{"compound": "clean molybdenum (110) surface", "system": "reaction ZnEt2 → ZnEt* + Et* (ZnEt2 = diethylzinc) at a full inhibitor layer of (dimethylamino)trimethylsilane (bound by SiMe3(NMe2) → SiC5H14N* + ½ H2; 2.0 per nm²), 1.54 nm² cell", "method": "rev-vdW-DF2//r²SCAN+rVV10", "remark": "not checked against measurements; a lower path may exist; from a constrained structure, not a true saddle; the inhibitors move aside, over an unknown barrier; the top may be a constrained point on the way into the layer", "ΔE_TS (vs. separated reactants) [eV]": -0.06, "increase in TS energy caused by the inhibitor, relative to the uninhibited surface, each at its best site [eV]": 1.60}
{"compound": "NH2/NH-terminated β-Si3N4(10-10) (4.5 NH2/nm², 4.5 NH/nm²)", "system": "etch step (*N)3Si(NH2) + HF(g) + HF(g) → (*N)2SiF(NH2) + *NH + HF(g) (HF breaking the Si-N back bond, with a second HF as the proton's relay), 1.32 nm² cell", "method": "r²SCAN+rVV10", "remark": "this method missed its lab check on barriers; a higher saddle may lie on the way; a lower path may exist; the saddle covers only a later part of the step", "transition state energy E_TS referenced to the free reactants [eV]": 0.04}
{"compound": "bare W(110)", "system": "reaction HfCp(NMe2)3 → C11H22HfN3* + H* (by C-H scission; HfCp(NMe2)3 = (cyclopentadienyl)tris(dimethylamido)hafnium) at a full inhibitor layer of (dimethylamino)trimethylsilane (bound by SiMe3(NMe2) → SiC5H14N* + ½ H2; 2.0 per nm²), 1.48 nm² cell", "method": "rev-vdW-DF2//r²SCAN+rVV10", "remark": "not checked against measurements; the inhibitors move aside, over an unknown barrier", "ΔE_TS (vs. separated reactants) [eV]": 0.74, "activation barrier from the adsorbed state [eV]": 1.35, "increase in TS energy caused by the inhibitor, relative to the uninhibited surface, each at its best site [eV]": 3.41, "energy change of reaction from isolated reactants to adsorbed products [eV]": -0.14}
{"compound": "methyl-terminated OSG (SiCOH) with Me/Si = 1.0 (Si22C22O33H66 cell)", "system": "reaction Si-O + NH3 → Si-NH2 + H-O of one molecule with one Si-O bond, at one 1.63 Å bond picked for a low transition state, with the attacked Si bonded to 3 O and 1 C, and the leaving O to 2 Si at an angle of 140° to the bond", "method": "rev-vdW-DF2 on r²SCAN+rVV10 geometries", "remark": "barely checked against measurements; the glass is a bond-switching model; probably about 0.2 eV too low, to judge by coupled cluster on molecules", "E_TS (vs. free gas + empty glass) [eV]": 0.97}
{"compound": "clean ruthenium (0001) surface", "system": "reaction Hf(NMe2)4 → Hf(NMe2)3* + NMe2* (Hf(NMe2)4 = tetrakis(dimethylamido)hafnium) at a full inhibitor layer of 1,2,4-triazole (bound by triazole → C2H3N3*; 3.8 per nm²), 1.57 nm² cell", "method": "optB88-vdW//r²SCAN+rVV10", "remark": "not checked against measurements; an unconfirmed saddle; the inhibitors move aside, over an unknown barrier", "ΔE_TS (vs. separated reactants) [eV]": 0.44, "activation barrier from the adsorbed state [eV]": 1.48, "increase in TS energy caused by the inhibitor, relative to the uninhibited surface, each at its best site [eV]": 3.00}
{"compound": "a-Si:H supercell of composition H12Si108 (hydrogen atomic fraction 10%)", "system": "reaction Si-H + H2 → Si-H + H2 of one molecule with one Si-H bond, lowest found in a search over such bonds", "method": "rev-vdW-DF2 on r²SCAN+rVV10 geometries", "remark": "barely checked against measurements; a learned potential made the glass; some cells of the glass have a lower form; probably about 0.2 eV too low, to judge by coupled cluster on molecules; a higher saddle may lie on the way", "E_TS (vs. free gas + empty glass) [eV]": 1.78}
{"compound": "Si32C16O48H32 supercell representing OSG (SiCOH) with one CH2 bridge per three oxygen bridges", "system": "reaction Si-C + HCl → Si-Cl + H-C of one molecule with one Si-C bond, at one 1.86 Å bond picked as typical, with the attacked Si bonded to 2 O and 2 C, and the leaving C to 2 H and 2 Si at angles of 107°, 110° and 115° to the bond", "method": "r²SCAN+rVV10", "remark": "barely checked against measurements; the glass is a bond-switching model; probably about 0.2 eV too low, to judge by coupled cluster on molecules", "E_TS (vs. free gas + empty glass) [eV]": 1.79, "barrier to reaction from the molecule's energetically most favourable state beside the bond [eV]": 1.75}
{"compound": "non-crystalline SiO2 with 4.1 surface OH groups per square nanometer", "system": "reaction [C2H3O2]* + MoO2Cl2 → Cl* + [C2H3O2]MoO2Cl at a full inhibitor layer of acetic acid (bound by AcOH + OH* → C2H3O2* + H2O; 3.4 per nm²), less one molecule per cell,, 1.45 nm² cell", "method": "HSE06-D3(BJ)//r²SCAN+rVV10", "remark": "not checked against measurements; one patch of a glass that a learned potential made; the slab has a lower form", "ΔE_TS (vs. separated reactants) [eV]": 0.66, "activation barrier from the adsorbed state [eV]": 1.52, "energy change of reaction from isolated reactants to adsorbed products [eV]": -0.74, "ΔE_r for non-interacting reactants going to non-interacting products [eV]": 0.32}